According to RPBE//r2SCAN+rVV10, the etch step (*N)2SiF2 + HF(g) → (*N)SiF3 + *NH (HF breaking the Si-N back bond, with a neighbouring group of the surface as the proton's relay; once the site has reacted with 1 HF; the site also has a dative bond to *NH) on amorphous Si3N4 surface terminated with 4.3 NH2 and 4.3 NH per nm² (at the Si that starts bonded to F at 1.64, F at 1.68, N at 1.86, N at 1.96 and N at 1.97 Å, whose 1.86 Å bond breaks, 1.16 nm² cell) (remark: r2SCAN+rVV10 missed its lab check on barriers; its edge-sharing tetrahedra may be unusually reactive; one patch of a glass that a learned potential made; one site of one small amorphous model; the surface is metastable, as it has a lower form) has an activation energy from the adsorbed state of 0.97 eV and a transition state energy E_TS referenced to the free reactants of 0.49 eV.
According to HSE06-D3(BJ)//r2SCAN+rVV10, the etch step (*O)3SiBr + H2O(g) → (*O)3Si(OH) + HBr(g) (H2O replacing Br) on α-cristobalite SiO2(101) slab terminated by 4.9 single Si–OH groups per nm² of surface (lateral cell size: 1.63 nm²) (remark: r2SCAN+rVV10 missed its lab check on barriers; a higher saddle may lie on the way) has an activation energy from the adsorbed state of 1.03 eV, a transition state energy E_TS referenced to the free reactants of 0.43 eV and a backward barrier from the surface-bound products of 0.99 eV.
According to HSE06-D3(BJ)//r2SCAN+rVV10 with a CCSD(T) cluster correction, the reaction GeCl2(g) + H* → GeHCl2* (insertion in a surface bond) at a surface Ge atom next to Si on (2×1) phase of H-capped Si(001) (computational cell spanning 2.36 nm^2) (remark: not checked against measurements) has an activation energy from the adsorbed state of 1.25 eV, a transition state energy E_TS referenced to the non-interacting reactants of 0.64 eV, an activation energy of the backward reaction of 1.83 eV and an overall activation energy (maximum energy increase from any state to any later state) of 1.25 eV.
At the rev-vdW-DF2//r2SCAN+rVV10 level, the reaction SiMe3(NMe2) → SiC4H12N* + CH3* (SiMe3(NMe2) = (dimethylamino)trimethylsilane) on amorphous Al2O3 with no terminating surface groups (1.11 nm² periodic slab model) (remark: r2SCAN+rVV10 missed its lab check on barriers; one patch of a glass that a learned potential made) shows an activation barrier from the adsorbed state of 1.01 eV and a ΔE_TS (vs. separated reactants) of -0.76 eV.